First-principles data

| Formula | Case | Method | Remark | Result |
|---|---|---|---|---|
| single Ru-for-Mo substitution in the uppermost atomic plane of Mo(111) | - | BEEF-vdW on rescaled rev-vdW-DF2 geometries | the same calculation in rev-vdW-DF2 missed its lab check on pure metals | reaction energy ΔE for host + Ru(s) → Ru-substituted host + Mo(s) -0.26 eV; solute segregation energy (zero at the corresponding site 5.2 Å deep, negative where this site is more stable) -0.81 eV |
| a-Al₂O₃ with an OH site density of 7.2 sites/nm² | reaction O-H* + Mo(NtBu)2(NMe2)2 → O-Mo(NtBu)2(NMe2)* + HNMe2 (Mo(NtBu)2(NMe2)2 = bis(tert-butylimido)bis(dimethylamido)molybdenum) at a full inhibitor layer of (dimethylamino)trimethylsilane (bound by SiMe3(NMe2) + H* → SiC3H9* + C2H7N; 2.7 per nm²), 1.11 nm² periodic slab model | r2SCAN+rVV10 | not checked against measurements; one patch of a glass that a learned potential made; the slab has a lower form | saddle-point energy relative to the isolated reactants 2.03 eV; inhibitor-induced shift in transition-state energy (inhibited minus uninhibited surface, each at its best site) 3.21 eV; reaction energy with the products still adsorbed, referenced to the separated reactants 1.43 eV; reaction energy between isolated reactants and isolated products 0.85 eV |